{"formula": "Pd2Si", "sg": "P-62m", "case": "W on Pd's site, the lowest of the inequivalent sites, rich limits set by the pure elements or spontaneous vacancies, ignoring other compounds", "xc": "r2SCAN meta-GGA", "remark": "not checked against measurements", "solution energy of W under Pd-rich conditions, relative to bulk W [eV]": 2.41, "solution energy of W under Si-rich conditions, relative to bulk W [eV]": 1.37}
{"formula": "amorphous InGaZnO_x (In/Ga/Zn molar ratio 1/1/4)", "case": "Zn atom (bonded to 4 O; 2.57 Å from the defect) at interstitial H (charge +1; as a hydroxyl; nearest metals Zn at 2.4 Å, Ga at 2.4 Å, Zn at 2.6 Å, In at 2.7 Å and Ga at 2.8 Å)", "xc": "r2SCAN meta-GGA", "remark": "such values missed their lab check; a learned potential made the glass; includes a lasting rearrangement of the glass", "⁶⁷Zn C_Q [MHz]": -30.1, "asymmetry parameter η of the electric field gradient tensor": 0.81}
{"formula": "alpha-Al2O3", "case": "substitutional vanadium on the Al site, charge -1, spin 3/2, about C3 symmetry, nucleus: Al with 6 O at 1.81 to 1.98 Å, 3.52 Å from the atom with the most spin, mean of 3 alike", "xc": "HSE06 hybrid DFT", "remark": "the isotropic part lacks core polarization", "²⁷Al isotropic hyperfine coupling constant [MHz]": 3.25, "axial part b of the aluminum-27 hyperfine interaction (A∥ = A_iso + 2b) [MHz]": 0.55}
{"formula": "bare Au(111) surface", "case": "ordered monolayer of the sulfonic acid C18H38O3S (R-SO3H → RSO3* + ½ H2, R = octadecyl), 1-molecule cell, 3.43 molecules/nm²", "xc": "rev-vdW-DF2", "remark": "not checked against measurements; without the herringbone reconstruction", "reaction energy per molecule relative to the uncoated surface and gas-phase molecules (negative = favorable) [eV]": -1.50, "area-normalised energy of reaction between the uncoated substrate and the vapour (negative when exothermic) [eV/nm²]": -5.1, "WF of the uncoated surface [eV]": 5.45}
{"formula": "adsorbed Ta monomer on Cu(110) stretched biaxially by 3%", "xc": "transition-state theory on r2SCAN+rVV10", "remark": "not checked against measurements; the adatom is metastable, as it's lower once it enters or rearranges the surface", "hopping rate per path in the second easiest direction at 25 °C [s⁻¹]": 5e-22, "hopping rate per path in the second easiest direction at 100 °C [s⁻¹]": 2.8e-15, "hopping rate per path in the second easiest direction at 250 °C [s⁻¹]": 1.4e-07, "hopping rate per path in the second easiest direction at 400 °C [s⁻¹]": 0.0026}
{"formula": "amorphous InGaZnO_x (In/Ga/Zn molar ratio 3/1/2)", "case": "O atom (neighbours Zn at 2.03 Å (which has 3 O), In at 2.15 Å (5 O), Zn at 2.16 Å (4 O), In at 2.26 Å (5 O); 2.55 Å from the defect) at an O vacancy holding one H (charge -1; as H on metal; the missing O was bonded to 1 In and 3 Zn; nearest metals Zn at 1.7 Å, Zn at 1.9 Å, In at 2.0 Å, Zn at 2.1 Å and Zn at 3.3 Å)", "xc": "r2SCAN ΔSCF", "remark": "not checked against measurements; a learned potential made the glass; it may ionize in a larger cell; metals trap two of the electrons, and in HSE06 such forms are almost never as stable as charge +1; without the cell's charged background, about 0.2 eV higher per unit of positive charge", "O 1s chemical shift in binding energy, referenced to the average of all O sites in the defect-free film [eV]": -0.31}
{"formula": "β-Si3N4(0001) with 6.0 NH2/nm² and 6.0 NH/nm²", "case": "band of the antisymmetric Si-N stretch of NH2 bonded to two Si (one mode per cell) at the reacting site after the step N-MoCl4* + NH3 → N-MoCl3(NH2)* + HCl (earlier: MoCl5 binds at N-H and loses Cl as HCl; one surface proton had also moved), supercell cross-section 1.5 nm²", "xc": "DFT (PBEsol)", "remark": "not checked against measurements; the product may have lower forms; less sure, as it couples to atoms that were held", "out-of-plane IR intensity per cell [km/mol]": 0.3}
{"formula": "monoclinic O2Zr", "case": "substitutional Cd on the Zr site (Cd_Zr), charge -1, spin 1/2, about C1 symmetry, nucleus: Zr with 7 O at 2.10 to 2.17 Å, 2.1 Å from the atom with the most spin", "xc": "HSE06 hybrid DFT", "remark": "this charge is never the stable one; the isotropic part is numerically unsure by about 3 MHz; the isotropic part lacks core polarization", "⁹¹Zr Fermi contact term A_iso [MHz]": 12.8}
{"formula": "NW", "sg": "Pm-3m, cubic", "case": "C interstitial defect (C_i), CH4 and H2 partial pressures of 1 bar each, compound formation neglected", "xc": "PBEsol on rescaled r2SCAN geometries", "remark": "not checked against measurements; beyond the dilute limit, so only a formal value", "base-10 logarithm of the solid solubility of carbon at 800 °C in atoms per matrix atom": -0.6}
{"formula": "Hf(NH3)Cl3* → HfCl3* + NH3* on Hf/N-terminated HfN(100)", "xc": "optB88-vdW//rev-vdW-DF2", "remark": "the same calculation in rev-vdW-DF2 missed its lab check", "transition-state energy relative to the adsorbed reactant [eV]": 0.54}
{"formula": "aqueous cleavage of the Sn-O bond of Sn(CH3)(OH)2-OSn(OH)2CH3 (a cluster model of a tin-oxo resist) by H2O2 (keeping its O-O bond)", "case": "plus 3 explicit H2O, etchant conc. 1 M, route beginning with attachment of the incoming group to the metal", "xc": "r2SCAN-D4/SMD//B3LYP-D4", "remark": "this method missed its lab check; the metal has fewer neighbors than in many solids, so may react far more easily than its film; the metal may hold too few waters; ωB97M-V's barriers on metals are below measured ones; forms with a further bridge, which can be much lower, were left out", "Δ‡G at 25 °C (greatest increase from the reactants or any preceding local minimum) [kJ mol⁻¹]": 17.5, "log10 of the pseudo-first-order Eyring rate constant per bond in s⁻¹ at 25 °C and 1 mol/L etchant": 9.7}
{"formula": "In-Zn-O in the amorphous phase (In:Zn at. ratio 1:3)", "case": "Zn atom (neighbours O at 1.96, 1.97 and 2.10 Å; nearest metal In at 2.96 Å; 5.23 Å from the defect) at an O vacancy holding one H (charge 0; as H on metal; the missing O was bonded to 2 In and 2 Zn; nearest metals In at 2.0 Å, Zn at 2.1 Å, Zn at 2.3 Å, In at 2.6 Å and Zn at 2.7 Å)", "xc": "LAK on r2SCAN geometries", "remark": "not checked against measurements; a learned potential made the glass; it may ionize in a larger cell; the isotropic part lacks core polarization; this form is never the stable one in HSE06", "⁶⁷Zn isotropic hyperfine parameter A_iso [MHz]": 221, "principal value of A(⁶⁷Zn) with the smallest magnitude [MHz]": 212, "⁶⁷Zn hyperfine coupling A_yy (intermediate-magnitude principal value) [MHz]": 215, "⁶⁷Zn hyperfine principal value (largest in magnitude) [MHz]": 237}
{"formula": "the reaction Ru(Me-amd)2(CO)2* → Ru(Me-amd)(CO)2* + Me-amd* on Ru(0001) precovered with 5.0 H per nm²", "case": "1.59 nm² cell, Me-amd: N,N'-dimethylacetamidinate", "xc": "RPBE//rev-vdW-DF2", "remark": "the search may have missed a lower arrangement of the layer; the clean surface was searched harder than the layer", "ΔE_a,app (covered − clean), with gas-phase reference states [eV]": 0.64}
{"formula": "reaction TiCl4* → TiCl3* + Cl* on Al-terminated γ-TiAl(110) precovered with 17.5 Al per nm²", "case": "cell cross-section 1.37 nm^2", "xc": "optB88-vdW//rev-vdW-DF2", "remark": "the same calculation in rev-vdW-DF2 missed its lab check on clean surfaces' barriers; DFT didn't follow the whole path", "transition-state energy relative to the adsorbed reactant [eV]": 0.23, "transition-state energy referenced to the vapor-phase reactant [eV]": -0.76, "ΔE_a,app (covered − clean), with gas-phase reference states [eV]": 1.16}
{"formula": "Ga-Zn-O in the amorphous phase (Ga:Zn at. ratio 1:1)", "case": "Ga atom (bonded to 4 O; 3.50 Å from the defect) at an O vacancy (charge +2; the missing O was bonded to 2 Ga and 1 Zn; nearest metals Zn at 2.0 Å, Ga at 2.2 Å, Ga at 2.9 Å, Zn at 3.3 Å and Ga at 3.5 Å)", "xc": "r2SCAN meta-GGA", "remark": "such values missed their lab check; a learned potential made the glass", "nuclear quadrupole coupling constant C_Q of ⁷¹Ga [MHz]": 18.3, "asymmetry parameter η of the electric field gradient tensor": 0.75}
{"formula": "interstitial H in amorphous In2O3 (in cells of 150 atoms)", "case": "150-atom cell, configuration 6", "xc": "HISS + transition-state theory with r2SCAN prefactors", "remark": "a learned potential made the glass; the activation energy is too high, to judge by measurements on In-Ga-Zn oxides", "activation energy of the defect's diffusivity at charge +1, 100 to 400 °C [eV]": 1.53, "log D_0 (base 10, D_0 in cm²/s) from the Arrhenius relation D = D_0 exp(-E_a/kT), q = +1, 100 to 400 °C": -0.8}
{"formula": "amorphous InGaZnO_x (In/Ga/Zn molar ratio 4/2/3)", "case": "O atom (neighbours In at 2.00 Å (which has 5 O), In at 2.04 Å (5 O), In at 2.10 Å (5 O); 2.44 Å from the defect) at an O vacancy holding two H (charge 0; as two H on metals; the missing O was bonded to 1 In, 1 Ga and 2 Zn; nearest metals Ga at 1.6 Å, Zn at 1.9 Å, In at 2.5 Å, Zn at 2.7 Å and Zn at 3.4 Å)", "xc": "LAK ΔSCF on r2SCAN geometries", "remark": "not checked against measurements; a learned potential made the glass", "O 1s chemical shift in binding energy, referenced to the average of all O sites in the defect-free film [eV]": -0.55}
{"formula": "HfS2", "sg": "P-3m1, trigonal", "case": "1T structure", "xc": "r2SCAN+rVV10", "remark": "on a k-mesh that may miss the band edges", "calculated band gap [eV]": 1.32, "experiment": "HfS2 (hexagonal): band gap 2.0 eV (indirect)"}
{"formula": "gas-phase reaction Nb(N(CH3)2)5 + BH3 → NbH(N(CH3)2)4 + BH2N(CH3)2", "xc": "transition-state theory with Eckart tunneling on ωB97M-V//ωB97X-D3(BJ)", "remark": "not checked against measurements; in ωB97M-V at 300 °C it's limited by collisions, so only an upper bound; overstated, as the saddle lies below the reactants", "log10 k_HPL at 100 °C (k in cm³/molecule/s)": -9.2, "log10 k_HPL at 200 °C (k in cm³/molecule/s)": -9.2, "log10 k_HPL at 300 °C (k in cm³/molecule/s)": -9.1, "log10 k_HPL at 400 °C (k in cm³/molecule/s)": -9.1}
{"formula": "periodic bulk crystal of SrF2", "sg": "Fm-3m", "case": "etch reaction SrF2(s) + 2 pyridine(g) → SrF2(py)2(g) (py = pyridine)", "xc": "HSE06-D3(BJ)//r2SCAN+rVV10", "remark": "only r2SCAN+rVV10 has a lab check's verdict", "energy change of the overall reaction per etched atom [eV]": 2.76}
{"formula": "AsNb", "sg": "I41md, tetragonal", "case": "freestanding (112) thin film (t = 0.68 nm), 6 atomic layers thick, inequivalent surfaces, Nb-terminated top covered by an ordered oxygen overlayer at 3.2 atoms nm⁻²", "xc": "PBEsol on rescaled r2SCAN geometries", "remark": "this method missed its lab check on elements' work functions", "WF (avg. of top and bottom faces) [eV]": 4.60}
{"formula": "SiO2-capped Si0.5Ge0.5(001) pseudomorphically strained to silicon", "case": "O atom (bonded to 2 Si at 1.64 to 1.66 Å with an angle of 161°; 2.6 Å from the defect's centre; 2.9 Å into the amorphous SiO2 from the interface) at an O vacancy (charge 0; 2.2 Å into the amorphous SiO2 from the interface) in a stack", "xc": "HSE06 hybrid DFT", "remark": "one small model of the interface; the alloy is an ordered stand-in", "ground-state IAO charge of O [e]": -0.91}
{"formula": "O2Ru", "sg": "P42/mnm, tetragonal", "case": "rutile-type, [100] uniaxial tension, all other stress components relaxed", "xc": "RPBE", "true stress at 1% elongation [GPa]": 1.14, "true stress at 2.5% elongation [GPa]": 3.04, "true stress at 5% elongation [GPa]": 6.55, "true stress at 7.5% elongation [GPa]": 10.6, "true stress at 10% elongation [GPa]": 15.1, "true stress at 12.5% elongation [GPa]": 19.8}
{"formula": "dissociation of adsorbed CH3OH into adsorbed CH3O and H on CO-precovered Mo(110) (12.5 CO per nm²)", "case": "cell cross-section 1.12 nm^2", "xc": "r2SCAN+rVV10//rev-vdW-DF2", "remark": "the same calculation in rev-vdW-DF2 missed its lab check on clean surfaces' barriers", "transition-state energy relative to the adsorbed reactant [eV]": 0.56, "E_TS − E(separately adsorbed products) [eV]": 1.87, "ΔE_a,app (covered − clean), with gas-phase reference states [eV]": 0.34}